Q: What does r2SCAN+rVV10//rev-vdW-DF2 give for AlHCl₂ adsorbed on the Al/Ru termination of RuAl(110) (remark: the same calculation in rev-vdW-DF2 missed its lab check on binding energies; some starts fell apart, so it may be short-lived; the slab's lower magnetic state isn't used)?
A: The harmonic-oscillator adsorption free energy at 10 Pa, 200 °C is -2.04 eV, the harmonic-oscillator adsorption free energy at 10 Pa, 300 °C is -1.79 eV and the harmonic-oscillator adsorption free energy at 10 Pa, 400 °C is -1.54 eV.

Q: What does optB88-vdW//rev-vdW-DF2 give for Al(CH3O)I2 adsorbed on Al-terminated D023-ZrAl3(110) (remark: the same calculation in rev-vdW-DF2 missed its lab check on binding energies)?
A: The harmonic-oscillator adsorption free energy at 10 Pa, 200 °C is -1.59 eV, the harmonic-oscillator adsorption free energy at 10 Pa, 300 °C is -1.30 eV and the harmonic-oscillator adsorption free energy at 10 Pa, 400 °C is -1.01 eV.

Q: What does rev-vdW-DF2 give for Al(N(CH3)2)2(acac) adsorbed on Al-terminated Ni2Al3(10-11) (acac: acetylacetonate) (remark: this method missed its lab check on binding energies)?
A: The harmonic-oscillator adsorption free energy at 10 Pa, 200 °C is -1.81 eV, the harmonic-oscillator adsorption free energy at 10 Pa, 300 °C is -1.45 eV and the harmonic-oscillator adsorption free energy at 10 Pa, 400 °C is -1.09 eV.

Q: What does r2SCAN+rVV10//rev-vdW-DF2 give for CH4 adsorbed on Sc/Si-terminated ScSi(010) (axes c < a < b) (remark: the same calculation in rev-vdW-DF2 missed its lab check on binding energies)?
A: The harmonic-oscillator adsorption free energy at 10 Pa, 200 °C is 0.61 eV, the harmonic-oscillator adsorption free energy at 10 Pa, 300 °C is 0.78 eV and the harmonic-oscillator adsorption free energy at 10 Pa, 400 °C is 0.95 eV.

Task: estimate the optB88-vdW//rev-vdW-DF2 result for NH₃ adsorbed on Al/Cu-terminated η2-CuAl (001) (b < c < a axis convention) (remark: the same calculation in rev-vdW-DF2 missed its lab check on binding energies).
Answer: harmonic-oscillator adsorption free energy at 10 Pa, 200 °C 0.02 eV, harmonic-oscillator adsorption free energy at 10 Pa, 300 °C 0.24 eV and harmonic-oscillator adsorption free energy at 10 Pa, 400 °C 0.46 eV

Task: estimate the RPBE//rev-vdW-DF2 result for Al(CH2CHCH2)I2 adsorbed on Al-terminated NiAl(100) (remark: the same calculation in rev-vdW-DF2 missed its lab check on binding energies).
Answer: harmonic-oscillator adsorption free energy at 10 Pa, 200 °C -0.70 eV, harmonic-oscillator adsorption free energy at 10 Pa, 300 °C -0.38 eV and harmonic-oscillator adsorption free energy at 10 Pa, 400 °C -0.07 eV

Task: estimate the r2SCAN+rVV10//rev-vdW-DF2 result for HCN on the θ-CuAl₂(101) surface terminated by Al and Cu (remark: the same calculation in rev-vdW-DF2 missed its lab check on binding energies).
Answer: harmonic-oscillator adsorption free energy at 10 Pa, 200 °C -0.30 eV, harmonic-oscillator adsorption free energy at 10 Pa, 300 °C -0.04 eV and harmonic-oscillator adsorption free energy at 10 Pa, 400 °C 0.22 eV

Q: What does r2SCAN+rVV10//rev-vdW-DF2 give for OCHCHCO adsorbed on Rh(100) (remark: the same calculation in rev-vdW-DF2 missed its lab check on binding energies)?
A: The harmonic-oscillator adsorption free energy at 10 Pa, 200 °C is -2.03 eV, the harmonic-oscillator adsorption free energy at 10 Pa, 300 °C is -1.72 eV and the harmonic-oscillator adsorption free energy at 10 Pa, 400 °C is -1.41 eV.

Task: estimate the r2SCAN+rVV10//rev-vdW-DF2 result for Ti(C₆H₆)₂ adsorbed on the Si/Ti termination of Ti₅Si₃(0001) (remark: the same calculation in rev-vdW-DF2 missed its lab check on binding energies; run without spin, with rev-vdW-DF2's change with spin added).
Answer: harmonic-oscillator adsorption free energy at 10 Pa, 200 °C -1.27 eV, harmonic-oscillator adsorption free energy at 10 Pa, 300 °C -0.97 eV and harmonic-oscillator adsorption free energy at 10 Pa, 400 °C -0.67 eV

Task: estimate the r2SCAN+rVV10//rev-vdW-DF2 result for the AlH₃(N(CH₃)₃) surface species on Pt(111) (remark: the same calculation in rev-vdW-DF2 missed its lab check on binding energies).
Answer: harmonic-oscillator adsorption free energy at 10 Pa, 200 °C 0.48 eV, harmonic-oscillator adsorption free energy at 10 Pa, 300 °C 0.71 eV and harmonic-oscillator adsorption free energy at 10 Pa, 400 °C 0.94 eV

Task: estimate the optB88-vdW//rev-vdW-DF2 result for MoH2Cp2 adsorbed on Mo(111) (remark: the same calculation in rev-vdW-DF2 missed its lab check on binding energies; an adsorbate's ring lies on the surface, and has nearly left its metal; some starts fell apart, so it may be short-lived).
Answer: harmonic-oscillator adsorption free energy at 10 Pa, 200 °C -3.82 eV, harmonic-oscillator adsorption free energy at 10 Pa, 300 °C -3.54 eV and harmonic-oscillator adsorption free energy at 10 Pa, 400 °C -3.26 eV

Task: estimate the optB88-vdW//rev-vdW-DF2 result for cyclo[C(CH₃)(SiH₃)CHCHCHCH] species on Si-terminated ZrSi₂(021) (indexed in the c < a < b cell) (remark: the same calculation in rev-vdW-DF2 missed its lab check on binding energies).
Answer: harmonic-oscillator adsorption free energy at 10 Pa, 200 °C 0.28 eV, harmonic-oscillator adsorption free energy at 10 Pa, 300 °C 0.60 eV and harmonic-oscillator adsorption free energy at 10 Pa, 400 °C 0.91 eV

Task: estimate the r2SCAN+rVV10//rev-vdW-DF2 result for CH₃Br/C54-TiSi₂(131) (Si/Ti-terminated, axis convention a < b < c) (remark: the same calculation in rev-vdW-DF2 missed its lab check on binding energies).
Answer: harmonic-oscillator adsorption free energy at 10 Pa, 200 °C 0.07 eV, harmonic-oscillator adsorption free energy at 10 Pa, 300 °C 0.29 eV and harmonic-oscillator adsorption free energy at 10 Pa, 400 °C 0.50 eV

Q: What does r2SCAN+rVV10//rev-vdW-DF2 give for (CH₃)₃CNH₂ adsorbed on the Hf/N termination of HfN(100) (remark: the same calculation in rev-vdW-DF2 missed its lab check on binding energies)?
A: The harmonic-oscillator adsorption free energy at 10 Pa, 200 °C is -0.16 eV, the harmonic-oscillator adsorption free energy at 10 Pa, 300 °C is 0.10 eV and the harmonic-oscillator adsorption free energy at 10 Pa, 400 °C is 0.35 eV.

Task: estimate the RPBE//rev-vdW-DF2 result for HfF₄/HfSi(210) (Si termination, lattice parameters b < c < a) (remark: the same calculation in rev-vdW-DF2 missed its lab check on binding energies).
Answer: harmonic-oscillator adsorption free energy at 10 Pa, 200 °C 0.29 eV, harmonic-oscillator adsorption free energy at 10 Pa, 300 °C 0.56 eV and harmonic-oscillator adsorption free energy at 10 Pa, 400 °C 0.83 eV

Q: What does optB88-vdW//rev-vdW-DF2 give for adsorbed CH₃CH(CH₃)NCHCHNC(CH₂)CH₃ on Ni–Si-terminated NiSi(010) (lattice constants ordered b < a < c) (remark: the same calculation in rev-vdW-DF2 missed its lab check on binding energies)?
A: The harmonic-oscillator adsorption free energy at 10 Pa, 200 °C is -2.44 eV, the harmonic-oscillator adsorption free energy at 10 Pa, 300 °C is -2.09 eV and the harmonic-oscillator adsorption free energy at 10 Pa, 400 °C is -1.75 eV.